We ran r2SCAN+rVV10 with HSE06 band edges on the Ba₂OTe(001)/ZnAl₂Se₄(100) interface and found that its valence offset (film less substrate) is 2.82 eV and its conduction offset (film less substrate) is 2.00 eV.
We ran dielectric-dependent PBE0 on a Ti₀.₇Nb₀.₃O₁.₅₆N₀.₃₉ gate dielectric on GaN (remark: a learned potential made the glass) and found that its calculated insulator gap is 3.604 eV.
When the GdAlO₃(100)/BaSnO₃(110) interface is calculated with r2SCAN+rVV10 with HSE06 band edges (remark: 4f levels left out), the valence offset (film less substrate) is 0.56 eV and the conduction offset (film less substrate) is 4.81 eV.
We ran r2SCAN+rVV10 on I4/mmm Sm2O2Te(101) on I41/amd ZrSiO4(100) and found that its work of separation is 0.95 J/m², its shortest distance across is 1.91 Å and its interface dipole is -2.54 eV.